Computed values

gaseous NClBr, name: bromochloronitrogen by G0W0@ωB97X-D3(BJ)//ωB97X-D3(BJ) (remark: not checked against measurements) → binding energy of occupied level 1 (counted from the highest, with levels of like energy grouped) 10.2 eV, binding energy of occupied level 2 (counted from the highest, with levels of like energy grouped) 10.9 eV, binding energy of occupied level 3 (counted from the highest, with levels of like energy grouped) 11.2 eV, binding energy of occupied level 4 (counted from the highest, with levels of like energy grouped) 11.5 eV, binding energy of occupied level 5 (counted from the highest, with levels of like energy grouped) 11.6 eV, binding energy of occupied level 6 (counted from the highest, with levels of like energy grouped) 11.6 eV
gaseous GaCl2(OSiMe3), name: dichloro(trimethylsiloxo)gallium by G0W0@ωB97X-D3(BJ)//ωB97X-D3(BJ) → binding energy of occupied level 1 (counted from the highest, with levels of like energy grouped) 10.8 eV
gaseous Rh(hfac)(cod), name: (1,5-cyclooctadiene)(hexafluoroacetylacetonato)rhodium by G0W0@ωB97X-D3(BJ)//ωB97X-D3(BJ) (remark: not checked against measurements) → binding energy of occupied level 1 (counted from the highest, with levels of like energy grouped) 7.9 eV, binding energy of occupied level 2 (counted from the highest, with levels of like energy grouped) 8.7 eV, binding energy of occupied level 3 (counted from the highest, with levels of like energy grouped) 8.7 eV, binding energy of occupied level 4 (counted from the highest, with levels of like energy grouped) 8.9 eV, binding energy of occupied level 5 (counted from the highest, with levels of like energy grouped) 9.7 eV, binding energy of occupied level 6 (counted from the highest, with levels of like energy grouped) 10.0 eV
gaseous OEt, name: ethoxyl radical by G0W0@ωB97X-D3(BJ)//ωB97X-D3(BJ) (remark: not checked against measurements; a structure keeps a stray imaginary mode) → binding energy of occupied level 1 (counted from the highest, with levels of like energy grouped) 10.6 eV, binding energy of occupied level 2 (counted from the highest, with levels of like energy grouped) 11.3 eV, binding energy of occupied level 3 (counted from the highest, with levels of like energy grouped) 12.2 eV, binding energy of occupied level 4 (counted from the highest, with levels of like energy grouped) 13.5 eV, binding energy of occupied level 5 (counted from the highest, with levels of like energy grouped) 13.9 eV, binding energy of occupied level 6 (counted from the highest, with levels of like energy grouped) 14.3 eV
gaseous TeH(NHtBu), name: (tert-butylamido)hydridotellurium by G0W0@ωB97X-D3(BJ)//ωB97X-D3(BJ) → binding energy of occupied level 1 (counted from the highest, with levels of like energy grouped) 8.2 eV
gaseous In(EtCp)Me2, name: (ethylcyclopentadienyl)dimethylindium by G0W0@ωB97X-D3(BJ)//ωB97X-D3(BJ) → binding energy of occupied level 1 (counted from the highest, with levels of like energy grouped) 7.9 eV
gaseous Si(SH)4, name: tetrakis(sulfanyl)silane by G0W0@ωB97X-D3(BJ)//ωB97X-D3(BJ) → binding energy of occupied level 1 (counted from the highest, with levels of like energy grouped) 9.9 eV, binding energy of occupied level 2 (counted from the highest, with levels of like energy grouped) 10.5 eV, binding energy of occupied level 3 (counted from the highest, with levels of like energy grouped) 11.9 eV, binding energy of occupied level 4 (counted from the highest, with levels of like energy grouped) 12.7 eV, binding energy of occupied level 5 (counted from the highest, with levels of like energy grouped) 13.3 eV, binding energy of occupied level 6 (counted from the highest, with levels of like energy grouped) 14.6 eV
gaseous InMe(OH), name: hydroxo(methyl)indium by G0W0@ωB97X-D3(BJ)//ωB97X-D3(BJ) (remark: not checked against measurements) → binding energy of occupied level 1 (counted from the highest, with levels of like energy grouped) 7.7 eV, binding energy of occupied level 2 (counted from the highest, with levels of like energy grouped) 10.0 eV, binding energy of occupied level 3 (counted from the highest, with levels of like energy grouped) 10.6 eV, binding energy of occupied level 4 (counted from the highest, with levels of like energy grouped) 10.8 eV, binding energy of occupied level 5 (counted from the highest, with levels of like energy grouped) 11.8 eV, binding energy of occupied level 6 (counted from the highest, with levels of like energy grouped) 12.6 eV
gaseous InMe(NMe3), name: methyl(trimethylamine)indium by G0W0@ωB97X-D3(BJ)//ωB97X-D3(BJ) → binding energy of occupied level 1 (counted from the highest, with levels of like energy grouped) 6.7 eV
gaseous GaH3, name: gallium trihydride by G0W0@ωB97X-D3(BJ)//ωB97X-D3(BJ) → binding energy of occupied level 1 (counted from the highest, with levels of like energy grouped) 11.4 eV
gaseous GaCl3(C2H4), name: trichloro(ethylene)gallium by G0W0@ωB97X-D3(BJ)//ωB97X-D3(BJ) → binding energy of occupied level 1 (counted from the highest, with levels of like energy grouped) 11.4 eV
gaseous LaBr2, name: lanthanum dibromide by G0W0@ωB97X-D3(BJ)//ωB97X-D3(BJ) (remark: not checked against measurements) → binding energy of occupied level 1 (counted from the highest, with levels of like energy grouped) 6.1 eV, binding energy of occupied level 2 (counted from the highest, with levels of like energy grouped) 10.3 eV, binding energy of occupied level 3 (counted from the highest, with levels of like energy grouped) 10.5 eV, binding energy of occupied level 4 (counted from the highest, with levels of like energy grouped) 10.8 eV, binding energy of occupied level 5 (counted from the highest, with levels of like energy grouped) 11.2 eV, binding energy of occupied level 6 (counted from the highest, with levels of like energy grouped) 22.5 eV
gaseous GeCl3(NMe2), name: trichloro(dimethylamino)germane by G0W0@ωB97X-D3(BJ)//ωB97X-D3(BJ) → binding energy of occupied level 1 (counted from the highest, with levels of like energy grouped) 9.5 eV, binding energy of occupied level 2 (counted from the highest, with levels of like energy grouped) 11.9 eV, binding energy of occupied level 3 (counted from the highest, with levels of like energy grouped) 12.0 eV, binding energy of occupied level 4 (counted from the highest, with levels of like energy grouped) 12.2 eV, binding energy of occupied level 5 (counted from the highest, with levels of like energy grouped) 12.5 eV, binding energy of occupied level 6 (counted from the highest, with levels of like energy grouped) 13.4 eV